DFT results

1. clean (110) surface of molybdenum, trimethylgallium adsorbed on a full inhibitor layer of butanethiol (bound by BuSH → C4H9S* + ½ H2; 5.9 per nm²), 1.54 nm² cell: r²SCAN+rVV10 shortest distance from the molecule's Ga to an inhibitor's H 2.56 angstrom, precursor Ga height above the top non-hydrogen atom of the undisturbed layer 2.7 angstrom, q_Bader of the adsorbed molecule 0.00 e
2. a-Al₂O₃ with a surface OH coverage of 7.2 per nm², trimethylgallium adsorbed on a full inhibitor layer of (dimethylamino)trimethylsilane (bound by SiMe3(NMe2) + H* → SiC3H9* + C2H7N; 2.7 per nm²), 1.11 nm² cell: r²SCAN+rVV10 (remark: one patch of a glass that a learned potential made; the slab has a lower form) shortest distance from the molecule's Ga to an inhibitor's H 2.69 angstrom, precursor Ga height above the top non-hydrogen atom of the undisturbed layer 0.3 angstrom, q_Bader of the adsorbed molecule 0.01 e